Computed values

| Formula | Symmetry | System | Functional | Remark | Axial component (A_∥ − A_iso)/2 of the ¹⁹⁵Pt hyperfine tensor [MHz] |
|---|---|---|---|---|---|
| wurtzite AlN | P63mc | Pt on Al's site, charge +2, spin 1/2, about Cs symmetry, nucleus: Pt with 4 N at 1.97 to 2.03 Å, part of the defect and with the most spin | PBEsol on HSE06 geometries | transition-metal guests' couplings missed their lab check; the orbital term is left out, and may be large | 258 |
| 3C-silicon carbide | - | Pt(Si), 3C polytype, charge -1, spin 3/2, about Td symmetry, nucleus: Pt with 4 C at 2.07 Å, part of the defect and with the most spin | PBEsol on HSE06 geometries | transition-metal guests' couplings missed their lab check; the orbital term is left out, and may be large | 0.00 |